When a nearest-neighbor Mg_Hf–C_O pair in monoclinic HfO₂ (charge +1, spin 1/2, on the O site with 3 Hf at a mean 2.08 Å, about C1 symmetry, nucleus: Mg with 6 O at 1.97 to 2.46 Å and 1 C at 2.16 Å, part of the defect, 2.16 Å from the atom with the most spin) is calculated with HSE06 (remark: the isotropic part lacks core polarization), the smallest-magnitude principal value of the ²⁵Mg hyperfine tensor is -12.6 MHz, the principal value of A(²⁵Mg) with the second-largest magnitude is -12.6 MHz and the largest-magnitude principal value of the ²⁵Mg hyperfine tensor is -18.2 MHz. We ran PBEsol on r2SCAN geometries on Sn impurity in TiSi₂ (space group Cmcm) (chemical potentials bounded by the elemental phases or spontaneous vacancy formation, competing compounds not considered) (remark: the same calculation in r2SCAN missed its lab check) and found that its activation energy for Si-vacancy-mediated diffusion at equilibrium under Ti-rich conditions, referenced to the most stable site is 0.54 eV and its Si-rich equilibrium activation enthalpy of diffusion via V_Si, with its most stable site as the zero of energy is 1.55 eV. We ran r2SCAN on a Ga atom (bonded to 5 O; 3.84 Å from the defect) at an O vacancy holding two H (charge 0; as two H on metals; the missing O was bonded to 2 In, 1 Ga and 1 Zn; nearest metals Zn at 1.7 Å, Ga at 2.0 Å, In at 2.8 Å, In at 2.8 Å and In at 3.2 Å) in amorphous In-Ga-Zn oxide (In:Ga:Zn = 3:2:1) (remark: such values missed their lab check; a learned potential made the glass; includes a lasting rearrangement of the glass; the sign means little, as η is near 1) and found that its ⁷¹Ga quadrupole coupling constant (C_Q) is -19.5 MHz and its quadrupolar asymmetry parameter η_Q is 0.91. When a Zn atom (neighbours O at 2.03, 2.06, 2.11 and 2.28 Å; H at 1.65 Å; nearest metal Zn at 2.80 Å; 1.65 Å from the defect) at an O vacancy holding one H (charge -1; as H on metal; the missing O was bonded to 4 Zn; nearest metals Zn at 1.7 Å, Zn at 1.8 Å, Zn at 2.3 Å, Zn at 3.2 Å and Zn at 3.4 Å) in amorphous ternary oxide containing indium and zinc in a mole ratio of 1 to 2 is calculated with HSE06 ΔSCF on r2SCAN geometries (remark: not checked against measurements; a learned potential made the glass; it may ionize in a larger cell; metals trap two of the electrons, and in HSE06 such forms are almost never as stable as charge +1; includes a lasting rearrangement of the glass; without the cell's charged background, about 0.2 eV higher per unit of positive charge), the Zn 2p core-level binding energy shift relative to the Zn average in the defect-free film is 0.33 eV.